First-principles data

an interstitial O2 molecule in amorphous In-Ga-Zn oxide (In:Ga:Zn = 1:3:6), at a site beside a void where it rests at charge 0 as a triplet O2 molecule, with O bonded to Zn at 2.43 Å, and O bonded to no metal by HSE06 (relaxed in HSE06) (remark: a learned potential made the glass; not checked against measurements, and a related check on crystals missed; one site in one model) -> correlation energy U including structural relaxation 0.63 eV
V_N near the interfaces of Si3N4 on polar-terminated GaN, interface 2, GaN (000-1) (N face)/amorphous Si3N4, d = 5.3 Å into the Si3N4, site bonded to 3 Si atoms by TASK (remark: one site in one model; includes a wider rearrangement of the stack; the defect moves or rebonds away from this site; the same calculation in HSE06 missed its lab check) -> effective correlation energy U_eff at charge state +1 0.90 eV, effective correlation energy U_eff at charge state 0 0.56 eV
substitutional N at the O site in amorphous InGaZnO4, threefold O site in the pristine host, with Ga at 1.89 Å, Zn at 1.95 Å and In at 2.12 Å by HSE06 (relaxed in HSE06) (remark: a learned potential made the glass; not checked against measurements, and a related check on crystals missed; one site in one model; includes a lasting rearrangement of the glass) -> correlation energy U including structural relaxation 0.01 eV
interstitial O near the interface of amorphous Al2O3 on amorphous InGaZnO4, 3.9 Å into the amorphous InGaZnO4 from interface 1, bonded to 1 Ga + 2 O at charge +2, bonded to 1 Ga + 2 In at charge -2 by HSE06 (remark: one site in one model; this method missed its lab check) -> effective correlation energy U_eff at charge state -1 -0.06 eV
a Si dangling bond (backed by three Si) near the interface of HfO2/SiO2 on Si(001) (model 2), 0.6 Å into the Si from interface 4, the lower (001) face of Si against SiO2 by HSE06 (remark: one site in one model; this method failed its lab check) -> effective correlation energy U_eff at charge state 0 0.94 eV
Ga vacancy near the interface of Al2O3 on GaN(0001), GaN side of interface 2, the N-face (000-1) of GaN facing Al2O3, 4.2 Å in, 4 N neighbours by TASK (remark: one site in one model; a broken-symmetry spin state; the same calculation in HSE06 missed its lab check) -> effective correlation energy U_eff at charge state 0 0.88 eV
oxygen interstitial (O_i) in a-In-Ga-Zn-O with In:Ga:Zn = 1:2:1, at a site where it rests at charge 0 as a peroxide ion, with O bonded to In at 2.11 Å, Zn at 2.11 Å, and O bonded to Ga at 1.85 Å, In at 2.32 Å by r2SCAN (remark: a learned potential made the glass; not checked against measurements, and a related check on crystals missed; a single hole may be bound too weakly; one site in one model) -> correlation energy U including structural relaxation -0.35 eV
interstitial O in non-crystalline In-Ga oxide of metal ratio In:Ga = 1:1, at a site where it rests at charge 0 as a peroxide ion, with O bonded to In at 2.24 Å, In at 2.39 Å, In at 2.63 Å, and O bonded to In at 2.13 Å, In at 2.17 Å, Ga at 2.34 Å by r2SCAN (remark: a learned potential made the glass; not checked against measurements, and a related check on crystals missed; a single hole may be bound too weakly; one site in one model; a lower form of another sort isn't counted) -> correlation energy U including structural relaxation -0.42 eV
interstitial O2 in an amorphous In–Ga–Zn oxide with atomic ratio In:Ga:Zn = 1:4:1, at a void-edge site hosting molecular O2 (S = 1) at q = 0, neither O coordinated to a metal by HISS (remark: a learned potential made the glass; not checked against measurements, and a related check on crystals missed; one site in one model) -> correlation energy U including structural relaxation -0.12 eV
O2 interstitial in amorphous In2O3, mean over sites beside voids by HISS (remark: a learned potential made the glass; not checked against measurements, and a related check on crystals missed) -> correlation energy U including structural relaxation 0.31 eV
amorphous gallium zinc oxide (1:5 Ga:Zn) with one O replaced by N, in place of an O atom that had two Ga neighbors at 1.80 and 1.82 Å and one Zn neighbor at 1.96 Å by HISS (remark: a learned potential made the glass; not checked against measurements, and a related check on crystals missed; a single hole may be bound too weakly; one site in one model; includes a lasting rearrangement of the glass) -> correlation energy U including structural relaxation 1.43 eV
missing oxygen atom near the interface of o-Hf0.5Zr0.5O2(100) on a-SiO2, interface 2, 3.0 Å deep in orthorhombic Hf0.5Zr0.5O2, 2 bonds to Hf and 1 to Zr by TASK (remark: one site in one model; not converged with the cell's size; the same calculation in HSE06 missed its lab check) -> effective correlation energy U_eff at charge state +1 0.51 eV
an O vacancy near the interface of GeO2 on Ge(001), 4.9 Å into the amorphous GeO2 from interface 2, at a site bonded to 2 Ge by HISS (remark: one site in one model; the same calculation in HSE06 missed its lab check) -> effective correlation energy U_eff at charge state -1 -1.08 eV
substitutional N at the O site in amorphous Ga2O3, in place of an O atom that had three Ga nearest neighbors at 1.90, 1.90 and 1.98 Å by HSE06 (remark: a learned potential made the glass; not checked against measurements, and a related check on crystals missed; a single hole may be bound too weakly; one site in one model) -> correlation energy U including structural relaxation 0.62 eV
H interstitial near the amorphous SiO2/amorphous InGaZnO4 interface, 5.7 Å deep in the amorphous SiO2 measured from interface #1, number of bonds: 1 to O for charge +1 e, 1 to Si for charge -1 e by HISS (remark: one site in one model; includes a wider rearrangement of the stack; its depth differs with its charge; the same calculation in HSE06 missed its lab check) -> effective correlation energy U_eff at charge state 0 -2.49 eV
near-interface As vacancy at Al2O3 on cation-terminated In0.5Ga0.5As(001), 7.9 Å deep in In0.5Ga0.5As from its bottom cation-terminated (001) interface with Al2O3 (interface 2), site with 2 Ga and 2 In nearest neighbors by TASK (remark: one site in one model; the same calculation in HSE06 missed its lab check) -> effective correlation energy U_eff at charge state +2 -0.52 eV, effective correlation energy U_eff at charge state +1 1.57 eV, effective correlation energy U_eff at charge state 0 -0.03 eV